DFT results

When cluster of 5 Pd atoms on W(110) (lowest-energy structure found, unreacted with the surface) is calculated with PBEsol (remark: the same calculation in r2SCAN+rVV10 missed its lab check), the energy gain per atom on clustering of isolated adatoms (positive if clustering is favourable) is 0.14 eV, the energy required to detach a single atom from the cluster onto the bare surface as an isolated adatom is 0.21 eV, the formation energy per metal atom (reference: bulk metal) is -0.72 eV, the mean adsorption energy per atom relative to free atoms (positive = exothermic) is 5.17 eV and the dissociation energy into adsorbed 3-atom and 2-atom clusters is 0.29 eV.
We ran rev-vdW-DF2 on the band of the C-H stretch of CH3 bonded to N (the 3rd highest in wavenumber of 3 such; one mode per cell) at the reacting site after the step N-H* + Hf(NMe2)4 → N-Hf(NMe2)3* + HNMe2 on (NH2 + H)/AlN(10-10) at full coverage (one NH2 atop each surface Al, one H atop each surface N) (0.9 nm² surface cell) (remark: not checked against measurements; the product may have lower forms) and found that its absolute IR intensity A per cell (E-field perpendicular to the surface) is 0.1 km/mol.
When the reaction Al(N(CH3)2)2* + RhCl(PF3)2* → Al(N(CH3)2)2Cl* + Rh(PF3)2* on Al/Rh-terminated RhAl(110) is calculated with RPBE//rev-vdW-DF2 (remark: only an estimate, as no saddle converged; further bonds break past the saddle), the activation barrier from reactants adsorbed at infinite separation is 1.54 eV.
When an ordered monolayer of the carboxylic acid C9H18O2 (R-COOH → RCOO* + ½ H2, R = octyl) on bare Ru(0001) (4.54 molecules per nm², 2 per cell) is calculated with optB88-vdW on rev-vdW-DF2 geometries (remark: not checked against measurements; noisy by about 0.05 eV), the WF of the uncoated surface is 5.32 eV.
When MgO in the rock-salt structure with Be occupying 1 of the 16 Mg sites in the cell ((001) thin film, -1% in-plane biaxial strain, Cm symmetry) is calculated with r²SCAN+rVV10 (remark: not checked against measurements), the avg. bond distance for Mg is 2.077 Å, the minimum bond length around Mg is 2.020 Å, the effective coordination number of Mg is 5.9, the maximum displacement of magnesium atoms from their ideal sites is 0.08 Å, the avg. bond distance for Be is 1.681 Å and the minimum bond length around Be is 1.680 Å.
We ran ωB97X-D3(BJ) on gaseous Ir(CO)(NH3)⁺ (triplet, cation of: ammine(carbonyl)iridium) and found that its zero-point vibrational energy (ZPVE) is 1.305 eV, its lowest harmonic vibrational frequency is 90 cm-1 and its highest harmonic frequency is 3552 cm-1.
We ran RPBE on a C DB backed by three Si atoms near the 4H-SiC(1-100)/SiO2 interface (0.2 Å into the 4H-SiC from interface 1, total charge 0, reaction: C• + H2 → C-H + H) (remark: one path at one site in one model; the same calculation in HSE06 missed its lab check) and found that its energy barrier from the initial state to the transition state is 0.61 eV, its energy of the transition state relative to the final state is 0.44 eV and its reaction energy is 0.17 eV.
We ran r²SCAN+rVV10 on tetrakis(dimethylamido)hafnium adsorbed on a full inhibitor layer of bis(dimethylamino)dimethylsilane (bound by SiMe2(NMe2)2 + H* → SiC4H12N* + C2H7N; 2.0 per nm²), less one molecule per cell, on amorphous TiO2 with 4.1 OH per nm² (1.46 nm² cell) (remark: one patch of a glass that a learned potential made) and found that its minimum N(molecule)–H(surface) distance is 1.91 Å, its minimum N(molecule)–Ti(surface) distance is 2.11 Å, its minimum Hf(molecule)–O(surface) distance is 2.12 Å, its vertical distance of the precursor's Hf above the undisturbed layer's highest heavy atom is -0.7 Å and its net Bader charge of the adsorbed molecule is 0.25 e.
We ran HSE06 ΔSCF on an O atom (bonded to 1 Si at 1.72 Å and 2 Al at 1.83 to 1.85 Å; 4.2 Å from the defect's centre; 1.3 Å into the amorphous Al2O3 from the interface) at an O vacancy with added F (charge -1; 1.1 Å into the amorphous Al2O3 from the interface) in a stack of amorphous Al2O3 on amorphous SiO2 (remark: atoms' shifts narrowly missed their lab check; one small model of the interface; atoms move off their sites) and found that its oxygen 1s binding energy minus its average over the interior of the amorphous Al2O3 lacking the defect is -0.50 eV.
We ran r2SCAN on an O atom (neighbours Ga at 1.80 Å (which has 4 O), Ga at 1.86 Å (4 O), Zn at 2.00 Å (4 O); 2.24 Å from the defect) at an O vacancy (charge +1; the missing O was bonded to 1 Ga and 2 Zn; nearest metals Zn at 1.6 Å, Zn at 2.0 Å, Ga at 2.8 Å, Ga at 3.2 Å and Ga at 3.4 Å) in amorphous gallium zinc oxide with an atomic Ga:Zn ratio of 1:1 (remark: not checked against measurements; a learned potential made the glass; this form is never the stable one in HSE06) and found that its oxygen-17 isotropic hyperfine coupling (HFC) is -51.8 MHz, its smallest-magnitude principal value of the ¹⁷O hyperfine tensor is -44.8 MHz, its principal ¹⁷O hyperfine coupling constant of intermediate magnitude is -44.8 MHz and its principal value of A(¹⁷O) with the largest magnitude is -65.8 MHz.
We ran PBEsol on wurtzite GaN with Sr on 4.17% of the cation sites and Hf on 4.17% of the cation sites (stress-free, one quasi-random Ga44Sr2Hf2N48 cell, single domain) (remark: not checked against measurements) and found that its elastic stiffness constant C11 is 304 GPa, its elastic stiffness constant C12 is 127 GPa, its elastic stiffness constant C13 is 100 GPa, its elastic stiffness constant C33 is 320 GPa and its elastic stiffness constant C44 is 80 GPa.
We ran HSE06 on r²SCAN+rVV10 geometries on wurtzite AlN with Sc replacing Al at the 180° domain wall on (10-10) (zigzag polarity inversion boundary (IDB*), +4% biaxial strain normal to [0001], defect charge 0 e, one defect for every 94 Å² of boundary) (remark: not checked against measurements) and found that its E_b to the domain wall (positive if attractive) is 0.164 eV and its magnitude of ΔE between the domains on either side of the wall is 0.000 eV.
We ran ωB97M-V//ωB97X-D3(BJ) on an intermediate in the insertion channel leading to Zr(SiClF2)Cl3 in the gas-phase ZrCl4 + SiF2 reaction (singlet spin state, old bonds retained alongside the new) (remark: not checked against measurements) and found that its 298 K enthalpy referenced to the isolated reactants is -47.7 kJ mol⁻¹.
We ran scalar-relativistic PBE0 on a pair of neutral Na and W atoms in vacuum (lowest unrestricted SCF solution located) (remark: unlike r2SCAN's) and found that its twice the total spin projection (2S_z) at 0.6 Å is 1.
We ran ωB97X-D3(BJ) on gaseous V(NMe2)4⁺ (singlet, cation of: tetrakis(dimethylamido)vanadium) and found that its distance from central V to ligand N is 1.793 Å, its θ_min(N–V–N) is 108 degrees and its widest angle at vanadium between two V–N bonds is 111 degrees.
We ran HSE06 on copper incorporated on the hafnium sublattice in ordered Hf0.5Zr0.5O2 (space group Pc) (polar orthorhombic phase, Hf and Zr in alternate (001) planes, charge -2, spin 1/2, about C1 symmetry, nucleus: O with 1 Cu at 1.99 Å, 1 Hf at 2.08 Å and 1 Zr at 2.09 Å, 1.99 Å from the atom with the most spin, mean of 2 alike) (remark: the sign means little, as η is near 1) and found that its ¹⁷O NQCC is -2.51 MHz and its electric field gradient asymmetry parameter is 0.94.